Computed values

* surface step Ir(CH2CHCH2)(CO)3* + O* → Ir(CH2CHCH)(CO)3* + OH* on the (100) face of iridium: harmonic transition-state theory on r2SCAN+rVV10//rev-vdW-DF2 (remark: the same calculation in rev-vdW-DF2 missed its lab check on barriers) common logarithm of the rate constant of the forward reaction in s⁻¹ per site, at 200 °C and unit coverages 0.2, common logarithm of the rate constant of the forward reaction in s⁻¹ per site, at 300 °C and unit coverages 2.5, common logarithm of the rate constant of the forward reaction in s⁻¹ per site, at 400 °C and unit coverages 4.2, log₁₀(k_−1/s⁻¹), reverse step, per site with θ = 1 for each reacting adsorbate, T = 300 °C -3.0